(001) Ag2In2STe3 surface (C2, no. 5), terminated by Te over In and, on the other side, terminated by Ag over Te / r2SCAN+rVV10 / mean surface energy γ: 0.43 J/m² / mean tensile surface stress τ (in-plane average): 0.2 N/m
(110) AuPdZn2 surface (P4/mmm, no. 123), terminated by AuPdZn2 over AuPdZn2 / r2SCAN / work function: 4.82 eV
(0001) S8Zr5 surface (R-3m, no. 166), terminated by a half layer of Zr over 3 S / r2SCAN / average surface stress (f_xx + f_yy)/2 (positive in tension): -0.6 N/m
Ir3Si5Y2 (Ibam, no. 72), Ir and Si on each other's sites, charge: 0 / r2SCAN / swap energy ΔE_swap for two nearby atoms: 1.66 eV
FeB-type LaSi (Pnma), (001) surface, ending in LaSi over LaSi / r2SCAN / average surface stress (f_xx + f_yy)/2 (positive in tension): 0.0 N/m
spodumene (AlLiO6Si2), substitutional Mg impurity at the Li site, growth conditions giving the lowest defect formation energy / r2SCAN with HSE06 band edges / defect formation energy at mid-gap: -0.37 eV
(101) C5H10ErNO8 surface (P21, no. 4), terminated by O (out of NO2) over 2 O (out of C2H5O2), a half layer of H, C, C2H5 (out of C2H5O2), NO (out of NO2) and 2 O, from the bulk band edges / HSE06 (remark: 4f levels left out) / electron affinity: 2.19 eV
(101) Cu4Te4Ti surface (I-42m, no. 121), terminated by a half layer of Cu over Te / r2SCAN / average surface stress (f_xx + f_yy)/2 (positive in tension): -0.4 N/m
α-quartz O2Si, complex of a substitutional B impurity at the Si site and a substitutional Ga impurity at the Si site / r2SCAN (remark: the host may rearrange around B_Si–Ga_Si(0)) / complex binding energy (positive means attraction) for B_Si^× + Ga_Si^× → (B_Si-Ga_Si)^×: 0.82 eV
AuAlTe2 (P42/m), I on Te's site / r2SCAN+rVV10 with HSE06 band edges / (1+/1-) level relative to the valence band maximum: 1.40 eV / (1+/1-) level's depth below the conduction band minimum: 1.02 eV
Al2BiS4 (P4/nnc, no. 126), H at an interstitial site / r2SCAN with HSE06 band edges / (1+/1-) level relative to the valence band maximum: 2.22 eV / (1+/1-) level's depth below the conduction band minimum: 1.15 eV
FeMnS2 (P-4m2, no. 115) / r2SCAN+rVV10 / out-of-plane distance between a layer's outermost nuclei: 2.55 Å / relaxation strain of the exfoliated layer: -1.7 % / centre-to-centre layer separation in the crystal: 4.77 Å / d_min (interlayer, atom to atom): 3.64 Å
Cl6ScV (C2/c, no. 15) / r2SCAN+U+rVV10 / E_exf per unit area: 11.4 meV/Å^2 / layer exfoliation energy (ΔE_exf): 48 meV atom⁻¹ / exfoliation energy relative to a lower-energy bulk stacking: 11.8 meV/Å^2 / single-layer ionisation potential: 7.42 eV
Bi3Ca2Zn2 (C2/m, no. 12) / r2SCAN+rVV10 / volume per atom: 27.6 Å³/atom
wurtzite BeSe (P63mc), interstitial Be / r2SCAN with HSE06 band edges / (1-/2-) level relative to the valence band maximum: 3.53 eV / (1-/2-) level's depth below the conduction band minimum: 0.59 eV
AlInSb2 (P-4m2, no. 115), substitutional Mg impurity at the Al site / HSE06 / (0/1-) level relative to the valence band maximum: 0.03 eV / (0/1-) level's depth below the conduction band minimum: 1.23 eV
(0001) BiO6RuSb surface (P-31c, no. 163), terminated by a half layer of Bi over 3 O / r2SCAN / average surface stress (f_xx + f_yy)/2 (positive in tension): -0.5 N/m
cubic diamond (C), complex of substitutional S and a C self-interstitial / HSE06 / (2+/1+) level relative to the valence band maximum: 0.51 eV / (2+/1+) level's depth below the conduction band minimum: 4.79 eV
β-B3H12Y, substitutional Ge impurity at the B site, μ_i fixed by the host's decomposition phases / r2SCAN with HSE06 band edges / defect formation energy at the valence band maximum (q = +1): -1.10 eV / defect formation energy at the valence band maximum (q = 0): 3.60 eV / defect formation energy at the valence band maximum (q = -1): 8.30 eV
Cu2Ga2SSe3 (C2, no. 5), Ga antisite on the Cu site / HSE06 (remark: further charges may be stable) / (2+/0) level relative to the valence band maximum: 1.15 eV / (2+/0) level's depth below the conduction band minimum: 0.39 eV
(10-11) As3HSr5 surface (P63/mcm, no. 193), terminated by a half layer of Sr2H over As, from the bulk band edges / HSE06 / electron affinity: 1.71 eV
monoclinic O2Zr (P21/c, no. 14), complex of a substitutional Al impurity at the Zr site and a substitutional Sr impurity at the Zr site / r2SCAN / lowest energy found at a separation of 4.56 Å relative to the nearest-neighbor pair (charge state -3): 0.49 eV
(110) kesterite-type Cu2MgSe4Sn surface, terminated by Se over CuMg, from the bulk band edges / r2SCAN / electron affinity: 5.20 eV
AlAs8Ga7 (F-43m, no. 216), Ga self-interstitial, growth conditions giving the lowest defect formation energy / r2SCAN with HSE06 band edges / defect formation energy at the valence band maximum (q = +2): 2.05 eV / defect formation energy at the valence band maximum (q = +1): 1.87 eV / defect formation energy at the valence band maximum (q = 0): 3.32 eV
sinoite (N2OSi2), complex of a substitutional C impurity at the N site and a vacant N site / PBE0 (remark: C_N–v_N(0) can rearrange into a lower defect; C_N–v_N can rearrange into a lower defect; v_N can rearrange into a lower defect) / complex binding energy (positive means attraction) for C_N′ + Vac_N^• → (C_N-Vac_N)^×: 1.35 eV
(001) Mg2S4SeZn3 surface (I-4m2, no. 119), terminated by a half layer of Zn over S, Zn, S and Mg, from the bulk band edges / r2SCAN / electron affinity: 3.26 eV
(0001) S2Ti surface (P63/mmc, no. 194), terminated by S over Ti / r2SCAN+rVV10 / work of cleavage: 14.5 meV/Å^2 / average surface stress (f_xx + f_yy)/2 (positive in tension): 0.0 N/m
(10-11) CuGePSe surface (R3m, no. 160), terminated by a half layer of Cu over Se / r2SCAN / work function: 5.49 eV
struvite-type TlMgAsO4·6H2O / r2SCAN+rVV10 / calculated minimum direct band gap with spin-orbit coupling: 4.77 eV
(100) Be2SeTe surface (P-4m2, no. 115), terminated by BeSe over BeTe, from the bulk band edges / HSE06 / electron affinity: 3.09 eV
La(CN2)Cl (P21/m), interstitial H / r2SCAN with HSE06 band edges / (1+/1-) level relative to the valence band maximum: 2.98 eV / (1+/1-) level's depth below the conduction band minimum: 1.68 eV
SSe3Si2 (Cm, no. 8), substitutional Fe impurity at the Si site / r2SCAN+rVV10 with HSE06 band edges (remark: further charges may be stable) / ZPL (e⁻ capture at q = 0): 1.82 eV / lattice relaxation energy for electron capture by the 0 charge state: 0.43 eV / average phonon energy ⟨ħω⟩ for electron trapping at a defect of charge 0: 28 meV / Huang–Rhys factor (lower bound) for electron capture in the 0 charge state: 15.2 / classical barrier for nonradiative electron capture in the 0 charge state: 1.13 eV / emission peak energy for radiative electron capture in charge state 0: 1.40 eV